1. B2Al8P2Sb7As in Pm: DFT (LDA) calculated VBM–CBM gap 0.00 eV
2. orthorhombic PbHg3Se4 (lead mercury selenide) in Pmn2_1, #31: sX-LDA calculated VBM–CBM gap 1.23 eV
3. tetragonal La4In2O (lanthanum indium oxide) in I4/mmm, #139, (1 0 0) facet, 9.8 Å slab: hybrid DFT (HSE06) calculated VBM–CBM gap 0.00 eV
4. Ru2Cu3Pt5Al4 in Amm2: hybrid DFT (HSE06) calculated VBM–CBM gap 0.00 eV
5. trigonal MgMn2O8 (magnesium manganese oxide) in P-3m1, #164, 2D sheet, layer count 2: r²SCAN+rVV10 calculated VBM–CBM gap 1.92 eV
6. monoclinic ZrCoSi (zirconium cobalt silicide) in P2_1/m, #11, (0 1 0) facet, 3.8 Å slab: SG4 calculated VBM–CBM gap 0.00 eV
7. SnPo in F-43m, (110) surface, 7.6 Å film: DFT (r2SCAN) calculated VBM–CBM gap 0.48 eV
8. monoclinic In5Cl3I2 in C2/m, #12: DFT-PBEsol (remark: doubtful: it relaxed to a cell whose proportions differ from the given one's by over 8%) calculated VBM–CBM gap 0.62 eV
9. (1 0 0) tetragonal intermetallic V5Cr4 surface in I4/mmm, #139, 8.7 Å slab: MGGAC calculated VBM–CBM gap 0.00 eV
10. Cr5Al in Cmmm, (100) surface, 8.2 Å film: PBEsol+DMFT calculated VBM–CBM gap 0.00 eV
11. (0 1 0) orthorhombic intermetallic La5RuSn2 surface in Pbam, #55, 6.2 Å slab: HSE12s calculated VBM–CBM gap 0.00 eV
12. orthorhombic intermetallic LiLaSn2 in Cmcm, #63: hybrid DFT (HSE06) calculated VBM–CBM gap 0.00 eV
13. intermetallic FeGa2Al6, film with its surfaces parallel to the (10-10) planes, thickness ≈ 12 Å, indices referred to the ordered cell, Zr substituted for the outermost Al: DFT (r2SCAN) calculated VBM–CBM gap 0.00 eV
14. trigonal Sc6Sn2O (scandium tin oxide) in P-3m1, #164, (0001) facet, 20.4 Å slab: hybrid DFT (HSE06) calculated VBM–CBM gap 0.00 eV
15. tetragonal intermetallic La2InGa in P4/mmm, #123: HISS+SOC calculated VBM–CBM gap 0.00 eV
16. rhombohedral intermetallic Au6AgSn8 in R-3, #148: hybrid DFT (HSE06) calculated VBM–CBM gap 0.00 eV